Calculations on a helium interstitial (Heᵢ) in Ti₂SiC (P6₃/mmc) with DFT-r2SCAN yield a volume that one added He atom takes up of 8.4 Å³ and a change of the cell's net moment with one He atom added of 0.00 μB.